Computed values

* PbCs2GeBr6 (P4/mmm): PET-OMat-S (machine-learned potential) volume 40 A^3/atom